Computed values

HSE06 gives BaGa4O7 [C2/c] a net magnetic moment μ of 0.00 μB/atom.
MPB, on r²SCAN with the gap of HSE06 predicts that Mg3MoO6 [R-3] has a short-wavelength limit of anomalous group-velocity dispersion in a waveguide of 799 nm.
r2SCAN gives PtTe [P42/mmc] a cutoff MFP giving half of the total lattice thermal conductivity at room temperature by the BTE with the r2SCAN meta-GGA of 102.8 nm and a 4ph scattering rate Γ_4ph normalised by the total rate for heat-carrying modes at room temperature (BTE with r2SCAN force constants) of 9.1 %.
r2SCAN gives tetragonal La2Hf2O5S2 [I4/mmm] a net magnetic moment μ of 0.00 μB/atom.
AMSET without the carriers' screening of phonons (r²SCAN's bands fitted to HSE06's, with spin-orbit coupling) predicts that trigonal ordered Mg0.8Cd0.2Se [P3m1] has an electron mobility at 900 K (AMSET) of 23 cm² V⁻¹ s⁻¹, a peak n-type thermoelectric power factor S²σ at 900 K from AMSET of 1.9 μW/(cm K²), an AMSET-predicted Seebeck coefficient α at 900 K for 10¹⁹ cm⁻³ electron doping of -232 μV K⁻¹, a maximum figure of merit zT under electron doping at 900 K using an assumed lattice thermal conductivity of 0.16, an AMSET electron mobility along the second-best axis at 900 K of 33 cm² V⁻¹ s⁻¹ and a polar optical phonon scattering rate of electrons in the pure crystal at 900 K of 236.6 per ps.
PBEsol predicts that cubic CrSi(100) surface [P2_13] (no spin) has a specific surface energy of 2.52 J m-2.
r2SCAN gives rhombohedral ZnInAsTe(11-20) surface [R3m] an IP of 5.26 eV.
r2SCAN predicts that Er2SiO5 [P21/c] has a shear modulus of 60 GPa and a modulus of elasticity in tension of 160 GPa.
r²SCAN+rVV10 gives Th5Sn4 [P63/mcm] a width of the spectral range with hyperbolic behavior of 0.00 eV, a chroma in the L*a*b* color space of 3, a L* of 80, a CIELAB a* of -2, a b* value of 2 and a smallest principal plasma frequency ħω_p of 1.99 eV.
r²SCAN+rVV10 predicts that triclinic RbH3P2O6 [P-1] has a heat of formation of -1.83 eV per atom.
r2SCAN predicts that L12 TiPd3 has a net magnetic moment μ of 0.00 μB/atom.
strained cells' levels (r²SCAN, without spin-orbit coupling) gives rhombohedral CdAlSbTe [R3m] (temperature: 600, bands: hse06, carriers: electrons, doping: 19) an electron deformation potential of 6.8 eV.
the Boltzmann equation for a metal (r²SCAN, scaled by Ziman's formula, with PBEsol's spin-orbit correction) predicts that VW [Cmmm] has a r2SCAN Ziman electron-phonon resistivity at 77 K, SOC-corrected where applicable of 0.98 uOhm cm.
r2SCAN gives In2SnTe [I-42d] a Debye average elastic wave velocity (v_m) of 1.95 km/s, a maximum speed of sound in any direction of 3.50 km/s, a min. single-crystal sound speed (all directions) of 1.36 km/s, a characteristic acoustic impedance of the polycrystalline material of 17.8 MRayl and a Cahill's glass limit of the phonon thermal conductivity at room temperature of 0.34 W/(m K).
r²SCAN+rVV10 gives rock-salt SnS [Fm-3m] a volumetric mass density of 5.19 g cm⁻³, an energy of cohesion of 3.70 eV per atom and a DOS at the Fermi level of 0.01 per eV per atom. Experiment gives SnS (Pnma) a cohesive energy of 682 kJ/mol (heats of formation). Experiment gives SnS (orthorhombic, Pnma) a density of 5.2 g/cm³.
Boltzmann equation in r²SCAN predicts that NaNb3O6 [Immm] (temperature: 300) (remark: without scattering by electrons) has a Tr(κ_L)/3 at room temperature from DFT (r2SCAN) and the Boltzmann transport equation of 8.03 W/(m K), a smallest principal value of the lattice thermal conductivity tensor at room temperature calculated with the r²SCAN functional of 7.00 W/(m K) and a κ_ph anisotropy ratio (max/min, 300 K, r2SCAN-BTE) of 1.25.
a model fitted to full electron-phonon transport (PBEsol, on bands fitted to HSE06's) gives monoclinic RbAgCl4 [C2/c] a maximum n-type power factor (direction-averaged, from a model fitted to full matrix elements) of 1.2 μW/(cm K²).
isotropic Eliashberg theory in r²SCAN predicts that MgCu4In [F-43m] has a T_c (isotropic Migdal–Eliashberg) of 0.1 K.
r2SCAN gives trigonal TaMn3 [P3m1] a bulk modulus K of 107 GPa.
PBE0 gives cadmium ferrite (CdFe2O4) a calculated energy gap of 4.17 eV. In the lab, CdFe2O4 (Fd-3m) shows a band gap of 2.3 eV.
r²SCAN+rVV10 gives monoclinic Cu2In2SiS6(201) surface [Cc] (remark: may be polar) a specific surface energy of 0.56 J m-2.
r²SCAN, from the optical spectrum predicts that tetragonal Nb2CrB2 [P4/mbm] has a plasma frequency ω_p of the free electrons of 2.93 eV.
r²SCANh gives beta-HfB2O5 a heat of formation of -3.07 eV per atom.
r²SCAN, for the best-conducting or the mean polarisation predicts that monoclinic BaPt2SnBi [P2_1/m] (remark: above a zero of ε1 at 3.51 eV that is too damped to count) has a lowest plasmon energy ħω_p (highest-conductivity or averaged polarization) of 11.56 eV.
r2SCAN predicts that orthorhombic HoY7O12 [I2_12_12_1] has a cell volume per atom of 14.9 Å³/atom.
the Bethe-Salpeter equation for an X-ray absorption spectrum (on r²SCAN's bands) gives monoclinic Ho4MgS7 [C2/m] (remark: at one of S's 4 sites) a X-ray absorption cross section at the first maximum of the sulfur K edge from the Bethe–Salpeter equation of 0.21 Mb.
r²SCAN+DMFT at 600 K with a fixed double counting predicts that tetragonal LaY3Mn4Si4 [P4mm] has a change in resistivity ρ on lowering the assumed scattering rate from Γ to Γ/10 of 6 %, a thermoelectric power factor S²σ of the paramagnetic phase at 600 K from DMFT of 0.6 μW/(cm K²) and an electronic thermal conductivity κ_e in the paramagnetic state at 600 K from DMFT of 6.9 W/(m K).
r2SCAN gives rhombohedral Sc8N5 [R-3m] a bulk modulus K of 138 GPa.
HSE06 with spin-orbit coupling predicts that CuInGeSe4 [I-4] has a m*_DOS,e (n side) of 0.23 m₀ and a calculated smallest vertical gap relative to the band gap E_g of 0.00 eV.
LDA against the same mixture relaxed again predicts that Li2NiGa [F-43m] (compare: mixture) has a LDA decomposition energy (compound minus competing-phase mixture) of -6 meV per atom.
r2SCAN gives tetragonal TaAu3 [P4/nmm] a second-highest principal plasma energy divided by the highest of 1, a solar absorptivity of a planar surface of 32 %, a luminous transmittance in daylight (10 nm film) of 29 %, a Q_LSP (−ε′/ε″) at 633 nm of 0.67, a power reflection coefficient at 633 nm of 65 % and a difference in reflectivity between polarization directions at a wavelength of 633 nm of 23 points.
an independent-particle absorption spectrum (r²SCAN+rVV10, shifted to HSE06's gap) gives rhombohedral ordered MgTe0.5Se0.5 [R3m] a calculated blueshift of the optical absorption onset from the electronic band gap of 0.53 eV, a Δn at 589 nm of 0.010 and a real part of the complex refractive index at 589 nm of 2.31.